Relaxed structures from a DFT study of the reaction O-SiHMe2* + NH3 → O-SiMe2(NH2)* + H2 (co-reactant's ligand exchange; following O-H* + SiH2Me2 → O-SiHMe2* + H2; the grafted Si is bonded to one O of the surface) on α-cristobalite SiO2(101) with 4.9 single silanols per nm²

They can include metastable forms, forms that only their symmetry keeps from distorting, and reference structures, such as a clean host or a free molecule. Many lattices were held, and may come from another functional. Learned potentials proposed many of the starting structures, and made any amorphous part.

A slab (2 C, 23 H, 1 N, 64 O and 33 Si atoms), relaxed in r2SCAN+rVV10 with the first 40 atoms held:
123
Lattice="12.8567 0 0 -2.0524 12.6918 0 0 0 25" pbc="T T F"
H 7.08 2.814 6
H 3.353 5.987 6
H -0.375 9.16 6
H 8.755 12.333 6
H 1.73 0.184 6.474
H 10.859 3.357 6.474
H 7.132 6.53 6.474
H 3.405 9.703 6.474
O 5.86 1.102 7.332
O 2.133 4.275 7.332
O 11.262 7.448 7.332
O 7.535 10.621 7.332
Si 6.589 2.542 7.355
Si 2.862 5.715 7.355
Si -0.866 8.888 7.355
Si 8.264 12.061 7.355
Si 2.254 0.294 7.843
O 9.266 0.518 7.774
Si 11.383 3.467 7.843
O 5.539 3.691 7.774
Si 7.656 6.64 7.843
O 1.812 6.864 7.774
Si 3.929 9.813 7.843
O 10.942 10.037 7.774
O 0 2.816 7.898
O 9.129 5.989 7.898
O 5.402 9.162 7.898
O 1.675 12.335 7.898
Si 5.232 0.017 8.345
O 2.383 1.84 8.29
Si 1.505 3.19 8.345
O 11.512 5.013 8.29
Si 10.634 6.363 8.345
O 7.785 8.186 8.29
Si 6.907 9.536 8.345
O 4.058 11.358 8.29
O 7.806 2.577 8.414
O 4.078 5.75 8.414
O 0.351 8.923 8.414
O 9.48 12.096 8.414
Si 9.109 1.721 8.852
O 10.41 2.678 8.863
Si 5.378 4.892 8.853
O 6.68 5.849 8.866
Si 1.649 8.066 8.851
O 2.955 9.018 8.87
Si 10.775 11.238 8.85
O -0.772 12.187 8.868
O 5.27 0.629 9.839
O 1.543 3.835 9.822
O 10.68 7.014 9.818
O 6.897 10.162 9.836
O 5.188 4.308 10.348
O 1.432 7.492 10.347
O 10.528 10.668 10.341
O 8.943 1.153 10.352
O 0.15 2.104 11.216
O 9.204 5.337 11.188
Si 9.998 6.746 11.249
Si 4.632 0.372 11.297
Si 0.888 3.545 11.26
O 5.476 8.526 11.32
Si 6.269 9.944 11.308
O 1.783 11.649 11.268
O 3.598 1.577 11.619
O -0.164 4.722 11.606
O 8.982 7.947 11.591
O 5.277 11.158 11.681
Si 9.433 1.381 11.88
Si 5.679 4.513 11.879
Si 1.919 7.656 11.879
Si 11.059 10.829 11.86
O -0.326 10.18 11.976
O 10.903 0.758 12.126
O 7.158 3.91 12.11
O 3.393 7.036 12.078
O 9.566 2.952 12.247
Si 8.7 4.308 12.343
O 5.784 6.079 12.259
O 2.03 9.21 12.324
Si 1.19 10.596 12.341
O -1.648 12.383 12.284
O 5.767 0.392 12.441
Si 12.457 1.091 12.367
O 2.052 3.584 12.385
O 11.155 6.733 12.382
Si 4.923 7.439 12.388
O 7.464 9.939 12.398
Si 3.371 2.719 12.745
Si -0.393 5.854 12.742
O 8.374 0.64 12.831
O 4.642 3.714 12.833
O 0.883 6.847 12.829
Si 8.765 9.054 12.758
O 10.05 10.039 12.846
Si 5.084 12.29 12.845
O -0.153 1.801 13.819
O 8.91 5.032 13.794
O 1.314 11.268 13.809
O 5.004 8.038 13.9
H 0.765 1.787 14.129
O 3.011 2.017 14.175
H 9.808 4.978 14.154
O -0.739 5.139 14.165
H 8.667 7.369 14.223
H 5.875 8.31 14.218
O 8.455 8.311 14.17
H -0.422 4.235 14.287
O 5.014 11.693 14.325
H 3.45 1.179 14.363
H 4.273 11.115 14.65
H 0.341 8.485 14.814
H 3.369 9.183 14.9
H -0.821 9.705 15.346
Si 1.481 10.613 15.324
N 3.111 10.021 15.417
C 0.182 9.304 15.523
H 3.509 9.95 16.347
H 4.179 0.042 16.416
H 0.366 12.513 16.429
H 0.201 8.874 16.528
C 1.325 11.999 16.542
H 1.375 11.635 17.572

A slab (2 C, 23 H, 1 N, 64 O and 33 Si atoms), relaxed in r2SCAN+rVV10 with the first 40 atoms held:
123
Lattice="12.8567 0 0 -2.0524 12.6918 0 0 0 25" pbc="T T F"
H 7.08 2.814 6
H 3.353 5.987 6
H -0.375 9.16 6
H 8.755 12.333 6
H 1.73 0.184 6.474
H 10.859 3.357 6.474
H 7.132 6.53 6.474
H 3.405 9.703 6.474
O 5.86 1.102 7.332
O 2.133 4.275 7.332
O 11.262 7.448 7.332
O 7.535 10.621 7.332
Si 6.589 2.542 7.355
Si 2.862 5.715 7.355
Si -0.866 8.888 7.355
Si 8.264 12.061 7.355
Si 2.254 0.294 7.843
O 9.266 0.518 7.774
Si 11.383 3.467 7.843
O 5.539 3.691 7.774
Si 7.656 6.64 7.843
O 1.812 6.864 7.774
Si 3.929 9.813 7.843
O 10.942 10.037 7.774
O 0 2.816 7.898
O 9.129 5.989 7.898
O 5.402 9.162 7.898
O 1.675 12.335 7.898
Si 5.232 0.017 8.345
O 2.383 1.84 8.29
Si 1.505 3.19 8.345
O 11.512 5.013 8.29
Si 10.634 6.363 8.345
O 7.785 8.186 8.29
Si 6.907 9.536 8.345
O 4.058 11.358 8.29
O 7.806 2.577 8.414
O 4.078 5.75 8.414
O 0.351 8.923 8.414
O 9.48 12.096 8.414
Si 9.102 1.72 8.847
O 10.411 2.668 8.868
Si 5.381 4.894 8.853
O 6.682 5.851 8.864
Si 1.651 8.065 8.854
O 2.955 9.019 8.867
Si 10.774 11.239 8.851
O -0.773 12.187 8.87
O 5.253 0.646 9.836
O 1.543 3.79 9.843
O 10.685 7.007 9.821
O 6.949 10.177 9.823
O 8.864 1.146 10.336
O 10.515 10.677 10.344
O 5.208 4.33 10.356
O 1.462 7.49 10.355
O 9.301 5.258 11.198
O 5.518 8.466 11.201
O 1.776 11.654 11.228
Si 4.618 0.379 11.298
O 0.146 2.108 11.311
Si 0.932 3.528 11.311
Si 10.036 6.7 11.259
Si 6.295 9.885 11.261
O -0.105 4.728 11.637
O 8.974 7.864 11.613
O 5.265 11.069 11.628
O 3.619 1.58 11.694
Si 9.407 1.307 11.849
Si 5.711 4.521 11.885
Si 1.951 7.684 11.888
Si 11.046 10.806 11.865
O 10.875 0.645 11.965
O -0.331 10.173 11.953
O 7.195 3.917 12.098
O 3.432 7.084 12.107
O 9.558 2.857 12.281
O 5.821 6.085 12.292
O 2.046 9.244 12.296
Si 1.182 10.61 12.316
O 5.797 0.355 12.41
Si 12.389 1.046 12.364
O 2.092 3.566 12.428
Si 8.746 4.252 12.351
O 11.195 6.731 12.387
Si 4.977 7.457 12.357
O 7.461 9.884 12.384
O -1.696 12.346 12.355
O 8.387 0.525 12.827
Si 3.418 2.72 12.843
O 4.689 3.731 12.839
Si -0.341 5.87 12.758
O 0.922 6.876 12.843
Si 8.76 8.996 12.751
O 10.047 9.975 12.836
Si 5.075 12.204 12.767
O 1.272 11.319 13.745
O 12.478 1.782 13.818
O 8.973 4.972 13.801
O 5.171 8.196 13.805
H 9.883 4.938 14.135
O -0.697 5.171 14.189
H 6.072 8.166 14.16
O 8.414 8.276 14.172
H 4.897 10.538 14.233
O 4.892 11.505 14.227
O 3.161 2.119 14.304
H 8.692 7.355 14.264
H -0.28 4.318 14.361
H 12.424 1.228 14.6
H 3.739 1.426 14.719
Si 1.264 11.457 15.373
H 3.342 12.538 15.382
H 1.464 0.33 15.485
H -1.19 11.345 15.573
N 4.443 0.055 15.679
H 2.718 9.492 15.691
H 1.018 9.041 15.818
C -0.411 12.033 15.92
C 1.748 9.813 16.085
H 4.472 0.419 16.624
H -0.495 12.112 17.007
H 1.821 9.84 17.175

A slab (2 C, 23 H, 1 N, 64 O and 33 Si atoms), relaxed in r2SCAN+rVV10 with the first 40 atoms held:
123
Lattice="12.8567 0 0 -2.0524 12.6918 0 0 0 25" pbc="T T F"
H 7.08 2.814 6
H 3.353 5.987 6
H -0.375 9.16 6
H 8.755 12.333 6
H 1.73 0.184 6.474
H 10.859 3.357 6.474
H 7.132 6.53 6.474
H 3.405 9.703 6.474
O 5.86 1.102 7.332
O 2.133 4.275 7.332
O 11.262 7.448 7.332
O 7.535 10.621 7.332
Si 6.589 2.542 7.355
Si 2.862 5.715 7.355
Si -0.866 8.888 7.355
Si 8.264 12.061 7.355
Si 2.254 0.294 7.843
O 9.266 0.518 7.774
Si 11.383 3.467 7.843
O 5.539 3.691 7.774
Si 7.656 6.64 7.843
O 1.812 6.864 7.774
Si 3.929 9.813 7.843
O 10.942 10.037 7.774
O 0 2.816 7.898
O 9.129 5.989 7.898
O 5.402 9.162 7.898
O 1.675 12.335 7.898
Si 5.232 0.017 8.345
O 2.383 1.84 8.29
Si 1.505 3.19 8.345
O 11.512 5.013 8.29
Si 10.634 6.363 8.345
O 7.785 8.186 8.29
Si 6.907 9.536 8.345
O 4.058 11.358 8.29
O 7.806 2.577 8.414
O 4.078 5.75 8.414
O 0.351 8.923 8.414
O 9.48 12.096 8.414
Si 10.773 11.237 8.847
Si 9.11 1.72 8.853
O 10.409 2.679 8.865
Si 5.378 4.892 8.856
O 6.681 5.848 8.866
Si 1.651 8.066 8.855
O 2.955 9.021 8.867
O -0.773 12.185 8.87
O 5.248 0.644 9.836
O 1.532 3.833 9.822
O 10.673 7.008 9.822
O 6.933 10.176 9.825
O 10.496 10.654 10.326
O 8.952 1.145 10.356
O 5.19 4.328 10.36
O 1.461 7.495 10.356
O 0.136 2.118 11.239
O 9.221 5.316 11.206
O 5.498 8.49 11.234
Si 4.604 0.39 11.296
Si 0.886 3.556 11.269
Si 10 6.735 11.255
Si 6.279 9.911 11.27
O 1.769 11.661 11.251
O -0.159 4.742 11.614
O 8.968 7.928 11.595
O 5.258 11.107 11.629
O 3.593 1.592 11.665
Si 11.046 10.814 11.836
Si 9.435 1.357 11.89
Si 5.672 4.52 11.897
Si 1.932 7.689 11.895
O -0.342 10.153 11.917
O 7.153 3.918 12.123
O 3.412 7.093 12.132
O 10.907 0.753 12.16
O 9.538 2.922 12.276
O 5.784 6.084 12.297
O 2.03 9.248 12.311
Si 1.156 10.607 12.318
O -1.651 12.366 12.251
O 5.781 0.396 12.41
Si 12.471 1.081 12.382
O 2.05 3.601 12.386
Si 8.698 4.296 12.361
O 11.155 6.747 12.389
Si 4.957 7.468 12.378
O 7.445 9.927 12.392
Si -0.382 5.881 12.746
Si 8.754 9.046 12.748
O 8.374 0.575 12.824
Si 3.358 2.733 12.802
O 0.891 6.876 12.832
O 10.039 10.027 12.835
Si 5.067 12.25 12.762
O 4.642 3.723 12.852
O -0.106 1.745 13.844
O 8.921 5.013 13.813
O 5.165 8.184 13.834
O 1.183 11.307 13.755
H 0.831 1.786 14.106
O 2.97 2.095 14.231
H 9.824 4.956 14.159
O -0.737 5.183 14.176
H 6.07 8.152 14.178
O 8.409 8.315 14.163
O 4.856 11.571 14.226
H 8.715 7.404 14.267
H 4.96 10.612 14.274
H -0.316 4.338 14.372
H 3.538 1.408 14.692
H 5.29 0.034 15.318
Si 1.316 11.395 15.383
H 3.042 9.625 15.472
N 4.326 0.142 15.63
H -0.818 12.587 15.717
H 1.439 8.972 15.796
H -1.022 10.844 15.9
C 2.098 9.825 15.988
C -0.355 11.683 16.123
H 4.341 0.504 16.577
H 2.3 9.855 17.062
H -0.309 11.785 17.211

A slab (2 C, 23 H, 1 N, 64 O and 33 Si atoms), relaxed in r2SCAN+rVV10 with the first 40 atoms held:
123
Lattice="12.8567 0 0 -2.0524 12.6918 0 0 0 25" pbc="T T F"
H 7.08 2.814 6
H 3.353 5.987 6
H -0.375 9.16 6
H 8.755 12.333 6
H 1.73 0.184 6.474
H 10.859 3.357 6.474
H 7.132 6.53 6.474
H 3.405 9.703 6.474
O 5.86 1.102 7.332
O 2.133 4.275 7.332
O 11.262 7.448 7.332
O 7.535 10.621 7.332
Si 6.589 2.542 7.355
Si 2.862 5.715 7.355
Si -0.866 8.888 7.355
Si 8.264 12.061 7.355
Si 2.254 0.294 7.843
O 9.266 0.518 7.774
Si 11.383 3.467 7.843
O 5.539 3.691 7.774
Si 7.656 6.64 7.843
O 1.812 6.864 7.774
Si 3.929 9.813 7.843
O 10.942 10.037 7.774
O 0 2.816 7.898
O 9.129 5.989 7.898
O 5.402 9.162 7.898
O 1.675 12.335 7.898
Si 5.232 0.017 8.345
O 2.383 1.84 8.29
Si 1.505 3.19 8.345
O 11.512 5.013 8.29
Si 10.634 6.363 8.345
O 7.785 8.186 8.29
Si 6.907 9.536 8.345
O 4.058 11.358 8.29
O 7.806 2.577 8.414
O 4.078 5.75 8.414
O 0.351 8.923 8.414
O 9.48 12.096 8.414
Si 10.774 11.237 8.848
Si 9.11 1.72 8.854
O 10.409 2.679 8.865
Si 5.378 4.892 8.856
O 6.681 5.848 8.865
Si 1.651 8.065 8.854
O 2.954 9.02 8.867
O -0.773 12.185 8.869
O 5.243 0.64 9.838
O 1.532 3.837 9.819
O 10.673 7.01 9.82
O 6.932 10.175 9.826
O 10.503 10.66 10.331
O 8.952 1.149 10.358
O 5.19 4.33 10.361
O 1.457 7.492 10.354
O 0.139 2.116 11.231
O 9.217 5.318 11.201
O 5.486 8.495 11.232
Si 4.601 0.393 11.3
Si 0.883 3.558 11.264
Si 9.997 6.737 11.252
Si 6.273 9.912 11.269
O 1.763 11.665 11.267
O -0.168 4.74 11.606
O 8.965 7.93 11.591
O 5.256 11.112 11.626
O 3.593 1.599 11.664
Si 11.042 10.819 11.846
Si 9.432 1.362 11.893
Si 5.668 4.526 11.899
Si 1.926 7.684 11.893
O -0.347 10.161 11.942
O 7.149 3.925 12.13
O 3.406 7.088 12.13
O 10.906 0.763 12.163
O 9.531 2.928 12.279
O 5.781 6.091 12.296
O 2.025 9.242 12.308
Si 1.156 10.605 12.334
O -1.658 12.372 12.265
O 5.78 0.402 12.41
Si 12.47 1.091 12.382
O 2.046 3.608 12.38
Si 8.695 4.304 12.361
O 11.151 6.747 12.386
Si 4.949 7.472 12.377
O 7.437 9.923 12.394
Si -0.389 5.875 12.741
Si 8.747 9.044 12.748
O 8.373 0.576 12.826
Si 3.352 2.741 12.8
O 0.885 6.869 12.83
O 10.028 10.031 12.836
Si 5.065 12.253 12.762
O 4.636 3.731 12.853
O -0.105 1.772 13.837
O 8.923 5.029 13.808
O 5.154 8.19 13.832
O 1.207 11.289 13.776
H 0.832 1.819 14.095
H 9.83 4.98 14.147
O 2.956 2.104 14.227
O -0.745 5.167 14.167
H 8.691 7.382 14.243
H 6.059 8.163 14.176
O 8.409 8.303 14.159
O 4.854 11.569 14.225
H -0.361 4.297 14.333
H 4.93 10.607 14.262
H 3.526 1.421 14.698
H 5.261 0.054 15.314
Si 1.278 11.431 15.403
N 4.301 0.175 15.631
H 2.999 9.671 15.649
H -0.857 12.651 15.619
H 1.379 9.018 15.893
H -1.078 10.918 15.864
C 2.023 9.88 16.096
C -0.413 11.762 16.075
H 4.327 0.545 16.575
H 2.157 9.946 17.18
H -0.405 11.906 17.16
